Simulation summary

Formula & Space group & Case & Functional & Remark & Result \\
\hline
the aqueous cleavage of the Ge-O bond of GeCl2(OH)-OGeH3 (a cluster model of GeO2) by HF & - & 3 further explicit waters, etchant at 1 mol/L, associative path & ωB97M-V/SMD//B3LYP-D4 & this method missed its lab check & electronic energy of the reactant complex relative to the separated reactants -35.0 kJ/mol; electronic energy of the first transition state relative to the separated reactants (Ge-F forms and 2 H transfers) -23.7 kJ/mol; electronic energy of the first intermediate relative to the separated reactants (adduct) -53.0 kJ/mol; electronic energy of the second transition state relative to the separated reactants (H transfer) -39.2 kJ/mol; electronic energy of the second intermediate relative to the separated reactants (adduct) -47.3 kJ/mol; electronic energy of the product complex relative to the separated reactants -49.0 kJ/mol \\
bare Mo(110) vs. β-Si3N4(0001), σ(OH) = 6.0 nm⁻², σ(NH) = 6.0 nm⁻² & - & initial uptake of dicarbonyl(methylcyclopentadienyl)(nitrosyl)molybdenum with no inhibitor, precursor partial pressure 10 Pa & transition-state theory on rev-vdW-DF2//r²SCAN+rVV10 (no better than guessing on published processes) & this method missed its lab check on sticking probabilities; first steps on ideal surfaces, not a film's selectivity; the slab has a lower form; this approach missed its lab check on selectivity; uptake on Mo(110) may be too high; uptake on hydroxylated Si3N4 may be too high & log10 of the uptake rate on Mo(110) over that on hydroxylated Si3N4 (150 °C) 16.4; log10 of the uptake rate on Mo(110) over that on hydroxylated Si3N4 (250 °C) 14.4; log10 of the uptake rate on Mo(110) over that on hydroxylated Si3N4 (350 °C) 13.0 \\
scandium ruthenium carbide (ScRu3C) & Pm-3m & at the r2SCAN equilibrium geometry & r²SCAN + spin-orbit coupling & - & ballistic conductance per area (across the (001) plane) 0.611 ×10¹⁵ S/m²; ballistic conductance per area (across the (110) plane) 0.553 ×10¹⁵ S/m²; ballistic conductance per area (across the (111) plane) 0.557 ×10¹⁵ S/m² \\
[MoO3(C9H6NO)(OH)]²⁻(aq) & - & distorted octahedral, singlet, ligand bound by 1 phenolic O and 1 ring N; ligand, in any protonation state: 8-hydroxyquinolinate & ωB97M-V/SMD//B3LYP-D4 with no outer waters & - & intrinsic atomic orbital charge on Mo 1.79 e; intrinsic atomic orbital charge on the 8-hydroxyquinolinate ligand -0.60 e; mean intrinsic atomic orbital charge per oxo ligand -0.84 e; intrinsic atomic orbital charge on the hydroxide ligand -0.66 e; intrinsic atomic orbital charge on the most positive H 0.363 e \\
TiCl4⁻ + PH3⁺ ion-pair channel of gas-phase TiCl4(PH3) under electron impact & - & - & ωB97M-V//ωB97X-D3(BJ) & not checked against measurements & thermochemical threshold energy at 0 K 6.86 eV \\
wurtzite aluminum nitride & - & Sn_Al defect, +1 charge state, 1 × 10²⁰ defects per cm³, excluding phonon scattering by free carriers & HSE06 (partly with r²SCAN force constants) + T-matrix and Boltzmann transport & the same calculation in r2SCAN missed its lab check on dopants that give free carriers; the defect's scattering is probably a little low & mean phonon-defect scattering rate (2 THz) 2.3 ns⁻¹; mean phonon-defect scattering rate (3 THz) 27 ns⁻¹; mean phonon-defect scattering rate (4 THz) 320 ns⁻¹; mean phonon-defect scattering rate (6 THz) 110 ns⁻¹; mean phonon-defect scattering rate (8 THz) 74 ns⁻¹; mean phonon-defect scattering rate (12 THz) 67 ns⁻¹ \\
one As atom replacing one Al atom 1.1 Å under the Al-terminated (110) face of Al3Ta & - & - & BEEF-vdW on rescaled rev-vdW-DF2 geometries & the same calculation in rev-vdW-DF2 missed its lab check on pure metals & substitution energy (As taken from gaseous AsH3 minus 3/2 H2, Al returned to solid Al) -0.11 eV; segregation energy (from the like site 4.0 Å deep, negative if this site is favored) -0.45 eV \\
an adlayer of CH on Pt(111) & - & 1.29 nm² cell & optB88-vdW//rev-vdW-DF2 & lies above a mixture of thinner and denser layers in rev-vdW-DF2 & mean formation energy per adsorbate (13.2 per nm², against CH4(g) and H2(g)) 1.64 eV \\
diamond cubic silicon & Fd-3m & - & rev-vdW-DF2 & - & highest phonon frequency, without LO-TO splitting 502 cm-1; zero-point energy 0.060 eV/atom; vibrational entropy at 298 K per mole of formula units 19.7 J/(mol K) \\
β-Si3N4(0001) termination carrying 6.0 NH2 + 6.0 NH per nm² & - & surface N atom (bonded to H and Si, and to Ti of the adsorbate; donating an H bond to N; 0.1 Å above the adsorbate-free surface's top heavy atom) beside the adsorbed product of the step N-H* + Ti(NMe2)4 → N-Ti(NMe2)3* + HNMe2, areal coverage of 0.67 per square nanometer & HSE06 ΔSCF on r²SCAN+rVV10 geometries & its lab check passed, but had no case like this; the product may have lower forms & core-level N 1s binding energy (from the vacuum level of the adsorbate-free surface, calibrated to one measured line) 400.58 eV; core-level N 1s binding-energy shift (relative to the substrate's own line) 0.14 eV \\
amorphous indium gallium oxide with an atomic In:Ga ratio of 1:1 & - & O atom (bonded to 3 In and 1 Ga; 2.71 Å from the defect) at an O vacancy holding one H (charge -1; as H on metal; the missing O was bonded to 3 In; nearest metals In at 1.7 Å, In at 1.9 Å, In at 2.4 Å, Ga at 3.4 Å and In at 3.4 Å) & LAK on r²SCAN geometries & such values missed their lab check; a learned potential made the glass; metals trap two of the electrons, and in HSE06 such forms are almost never as stable as charge +1 & quadrupole coupling C_Q of ¹⁷O -2.46 MHz \\
monoclinic gallium oxide & - & Cu_Ga defect, octahedral Ga site, neutral charge state, 2 unpaired electrons, defect concentration 1 × 10²⁰ cm⁻³, directionally averaged & HSE06 (partly with r²SCAN force constants) + T-matrix and Boltzmann transport & the same calculation in r2SCAN missed its lab check; leaves out scattering by the defect's spin or reorientation & lattice thermal conductivity at 200 K 26.4 W/(m K); lattice thermal conductivity at 400 K 11.5 W/(m K); lattice thermal conductivity at 600 K 7.45 W/(m K) \\